Computed values

Calculations on an isolated slab with 5 metal-atom layers built from bulk ferroelectric Pca21 ZrO<sub>2</sub> in the (111) orientation (polar axis along c, 3 HCl adsorbed on each surface per 46 Å² cell) with one-shot HSE06 on r2SCAN+rVV10 orbitals and geometries (remark: this method missed its lab check; it may have no barrier to the lower form; sensitive to the arrangement of H; only metastable; the k-mesh can miss a band edge) yield a bulk-referenced IP on the positive side of the polarization of 7.83 eV and an ionisation potential from the bulk valence band maximum at the negatively polarised face of 9.84 eV. Calculations on a free-standing (101) film of 3 cation layers cut from polar orthorhombic (Pca21) HfO2 (polar axis c, bare, faces named by its polarization as cut) with one-shot HSE06 on r2SCAN+rVV10 orbitals and geometries (remark: not checked against measurements; the film left that phase as it relaxed, and what it became depends on the search; the k-mesh can miss a band edge) yield an ionization energy at the positive polar face of 7.89 eV, an E<sub>vac</sub> − E<sub>VBM</sub> at the negative polar surface of 7.89 eV, an electron affinity χ of the positively poled surface of 2.80 eV, an electron affinity (negative polarization face) of 2.80 eV and a calculated E<sub>g</sub> (counting any surface states) of 5.09 eV.